First-principles data

DD-PBE0 on HSE06 geometries gives a zirconium dopant on a lanthanum site paired with a silicon dopant on a lanthanum site in A-type lanthanum oxide (charge +1, spin 1/2, about Cs symmetry, nucleus: La with 7 O at 2.37 to 2.65 Å, 3.6 Å from the atom with the most spin, mean of 2 alike) (remark: hardly checked against measurements for such a metal; this charge is never the stable one; the isotropic part lacks core polarization) an isotropic ¹³⁹La hyperfine coupling a of 2.56 MHz and an axial ¹³⁹La hyperfine coupling b (A∥ = a + 2b) of 4.05 MHz.